Crystal & Symmetry & Case & Method & Remark & Result \\
\hline
Hf4Pd & I4/mmm & niobium incorporated on the hafnium sublattice (13-fold site), 1-in-20 replacement & SOGGA & - & energy of substitution 0.62 eV \\
TiB & Pnma & Br substituting for B, 1 in 16 & HSE06 hybrid DFT & - & energy of substitution 4.00 eV \\
K2AuAgO4 & Amm2 & (010) surface, 4.3 Å film & DFT (PBEsol) & - & specific surface energy 0.17 J m⁻² \\
AgAuSn & F-43m & neutral native tin interstitial, relative to the pure elements, supercell of 24 atoms & r2SCAN+SOC & doubtful: it includes the strain energy of another functional's geometry & formation enthalpy 1.37 eV \\
PdRh2PtAg2 & C2/m & - & HSE06 hybrid DFT & - & mean atomic volume 15.3 Å³ per atom \\
K2MnCl6 & Fm-3m & fluorine incorporated on the chlorine sublattice, 1-in-24 replacement & RS-DDH & doubtful & calculated largest eigenvalue gap in the neighborhood of the Fermi level 2.662 eV \\
ScInN2 & Pmc21 & - & DFT (PBEsol) & - & average high-frequency dielectric constant 6.690; mean long-wavelength refractive index 2.587 \\
CrCo3 & I4/mmm & (100) surface, 3.5 Å film & DFT (PBEsol) & - & magnetic moment per atom 2.07 Bohr magnetons per atom \\
Hf8Si & I4/mmm & (100) face, film thickness 18.6 Å & DFT (PBEsol) & - & E_vac − E_F 3.65 eV \\
paramontroseite VO2 & Pnma & Zr substituting for V, 1 in 8 & optPBE-vdW & doubtful: the cells may differ in a second way, such as a distortion that only some of them made, so their differences needn't come from the stated change & average DOS within approximately ±0.4 eV of the Fermi level 0.501 states/eV per atom; maximum spin magnetic moment on a single atom 1.221 Bohr magnetons \\
Hf2Ti2Se5Te3 & Pm & sheet, 3 layers & r2SCAN+D3(BJ) & - & calculated bandgap 0.00 eV \\
Co2Pt3Cu & P4/mmm & (101) face, film thickness 5.2 Å & HSE12 & - & calculated bandgap 0.00 eV \\
Hf2N2Se & P63/mmc & - & DFT (PBEsol) & - & lowest optical phonon frequency at Γ (imaginary shown as negative) 53.19 cm^-1 \\
Pd5Cu4 & I4/mmm & neutral Pd vacancy (next to 6 Cu and 6 Pd), 27-atom cell & r2SCAN meta-GGA & - & average DOS within approximately ±0.4 eV of the Fermi level 0.838 states/eV per atom \\
Nb2Mn3Al & P63/mmc & - & HSE06 hybrid DFT & - & magnetic moment per atom 1.06 Bohr magnetons per atom \\
Pt4Ag & - & (101) slab, thickness ≈ 10 Å, indexed as {531} in the underlying cubic cell, Pd substituted for the outermost Pt & r2SCAN meta-GGA & - & average DOS within approximately ±0.2 eV of the Fermi level 1.312 states/eV per atom \\
RbVCl6 & C2/m & - & DFT (PBEsol) & - & lowest optical phonon frequency at Γ (imaginary shown as negative) 39.93 cm^-1 \\
Co & Fm-3m & (111) face, film thickness 6.0 Å & DFT-LDA & - & magnetic moment per atom 1.64 Bohr magnetons per atom \\
Hf2ZrCo3 & P4/mmm & (110) face, film thickness 4.4 Å & DFT (PBEsol) & - & E_vac − E_F 3.80 eV \\
AgCrP2S6 & P2/c & sheet, 2 layers & HSE03 & not the ground state; doubtful & directionally averaged hole effective mass (harmonic mean) 5.468 m_e \\
Co2ZrSi2 & I4/mmm & - & SOGGA & - & average DOS within approximately ±0.4 eV of the Fermi level 0.561 states/eV per atom \\
Sn2GeSi & P-3m1 & neutral Ge-on-Sn antisite (next to 1 Ge and 3 Sn), 32-atom cell, from the pure elements & r2SCAN meta-GGA & - & formation enthalpy -0.24 eV \\
NiAgCu2Al6 & Cm & neutral aluminum vacancy (site 5 of 6), relative to the pure elements, supercell of 30 atoms & r2SCAN meta-GGA & - & formation enthalpy 0.80 eV \\
Y2Sc2CSn2 & I4/mmm & (001) surface, 15.5 Å film & HSE06 hybrid DFT & doubtful: the run may have ended in a false, metastable or unconverged electronic or spin state & calculated bandgap 0.29 eV \\